Simulation summary

PBE gives Sc$_{2}$LuAlO$_{6}$ (R3) a lowest zone-center optical phonon frequency (negative if imaginary) of 152.1 cm-1, a ⟨ε$_{∞}$⟩ of 4.381, a direction-averaged n(0) of 2.093 and an optical birefringence (extraordinary minus ordinary) of -0.072. LDA predicts that galena (PbS) (-1% (001) biaxial strain) has a lowest zone-center optical phonon frequency (negative if imaginary) of 56.75 cm-1. LDA gives HfTiSO (P3m1) a lowest zone-center optical phonon frequency (negative if imaginary) of 170.9 cm-1. PBEsol predicts that an ultrathin sheet of NbSSe (ε$_{biax}$ = +3% in plane) has a lowest zone-center optical phonon frequency (negative if imaginary) of 147.4 cm-1. PET-OMAD-S (machine-learned potential) gives KAu$_{2}$Br$_{3}$ (Cmcm) a lowest zone-center optical phonon frequency (negative if imaginary) of -38.04 cm-1. PBEsol gives Ga$_{2}$Al$_{2}$B$_{3}$As$_{7}$ (I-4m2) a lowest zone-center optical phonon frequency (negative if imaginary) of 51.85 cm-1. EAM (force field) gives W2CuNiAl8 (P4/mmm) (remark: doubtful: it relaxed to a cell whose proportions differ from the given one's by over 8%) a lowest zone-center optical phonon frequency (negative if imaginary) of -100.5 cm-1. PET-OMAD-S (machine-learned potential) predicts that NbCoPb (F-43m) (+3% (110) biaxial strain) has a lowest zone-center optical phonon frequency (negative if imaginary) of 158.7 cm-1. PBEsol gives NbW2Mo (Pmmm) a lowest zone-center optical phonon frequency (negative if imaginary) of 154.6 cm-1. SevenNet-0 (machine-learned potential) gives SrGa$_{2}$HfO$_{6}$ (R32) a lowest zone-center optical phonon frequency (negative if imaginary) of -244.1 cm-1. PBE predicts that c-ZrO$_{2}$ (at 4 gigapascals) has a lowest zone-center optical phonon frequency (negative if imaginary) of 235.3 cm-1. PET-OMAD-S (machine-learned potential) gives MgCdZnO$_{3}$ (P3m1) a lowest zone-center optical phonon frequency (negative if imaginary) of 58.60 cm-1. PET-OMAD-S (machine-learned potential) gives V$_{3}$Hf$_{2}$Ta$_{3}$C$_{8}$ (Pm) a lowest zone-center optical phonon frequency (negative if imaginary) of 107.8 cm-1. PBE gives NbW2 (I4/mmm) (+0.8% biaxial strain in the (001) plane) a lowest zone-center optical phonon frequency (negative if imaginary) of 150.8 cm-1. MACE-MPA-0 (machine-learned potential) predicts that ordered MnSe$_{0.5}$Te$_{0.5}$ (P3m1) (remark: not the ground state) has a lowest zone-center optical phonon frequency (negative if imaginary) of 38.93 cm-1. bond-order (force field) predicts that Cd$_{3}$SeTe$_{2}$ (P3m1) (at 3 gigapascals) has a lowest zone-center optical phonon frequency (negative if imaginary) of 39.62 cm-1. SevenNet-0 (machine-learned potential) gives KScZr$_{2}$O$_{6}$ (Amm2) a lowest zone-center optical phonon frequency (negative if imaginary) of -56.57 cm-1. PBE+D3(BJ) predicts that HfS$_{2}$ (P-3m1) (in the unit cell of HfSe$_{2}$) has a lowest zone-center optical phonon frequency (negative if imaginary) of 137.2 cm-1. LDA predicts that ordered Sn$_{0.25}$Ge$_{0.75}$ (P3m1) has a lowest zone-center optical phonon frequency (negative if imaginary) of 36.70 cm-1. LDA predicts that TiCu (R-3m) has a lowest zone-center optical phonon frequency (negative if imaginary) of 112.5 cm-1. PET-OMat-S (machine-learned potential) gives ordered Nb$_{0.8}$Ta$_{0.2}$N (R-3m) a lowest zone-center optical phonon frequency (negative if imaginary) of 72.47 cm-1. PBE gives h-TiAl$_{2}$ (uniaxially strained by +2% along [010]) a lowest zone-center optical phonon frequency (negative if imaginary) of 206.1 cm-1. PBE gives CsCl-type TaMo (shear strain of +5.4% between the [001] and [110] directions) a lowest zone-center optical phonon frequency (negative if imaginary) of 213.9 cm-1. PBEsol gives wurtzite CdTe (P6$_{3}$mc) (+1% (0001) biaxial strain) a lowest zone-center optical phonon frequency (negative if imaginary) of 25.40 cm-1. LDA gives TeSe (P3$_{2}$21) (under biaxial strain of +1.6% in the (0001) plane, other dimensions fixed) a lowest zone-center optical phonon frequency (negative if imaginary) of 43.19 cm-1. SevenNet-l3i5+D3(BJ) (machine-learned potential) gives ordered Hg$_{0.5}$Zn$_{0.5}$S$_{0.5}$Se$_{0.5}$ (R3m) (at 2 gigapascals) a lowest zone-center optical phonon frequency (negative if imaginary) of 28.55 cm-1. PET-OMAD-S (machine-learned potential) gives Sr2Zr2Sb3Cl3 (Amm2) a lowest zone-center optical phonon frequency (negative if imaginary) of -57.60 cm-1. PBEsol gives La$_{4}$Y$_{2}$O$_{9}$ (R3) (+1% (0001) biaxial strain) a lowest zone-center optical phonon frequency (negative if imaginary) of 84.28 cm-1. LDA predicts that AgAu2 (Immm) (-4.5% biaxial strain in the (001) plane, other dimensions held) has a lowest zone-center optical phonon frequency (negative if imaginary) of 91.79 cm-1. GFN1-xTB (tight binding) gives TaW$_{6}$ (Fmmm) a lowest zone-center optical phonon frequency (negative if imaginary) of 46.75 cm-1. MACE-MPA-0 (machine-learned potential) gives SnZn3O4 (Cm) a lowest zone-center optical phonon frequency (negative if imaginary) of 44.29 cm-1. PBE gives InP (P6$_{3}$mc) (in the unit cell of InAs) a lowest zone-center optical phonon frequency (negative if imaginary) of 55.28 cm-1.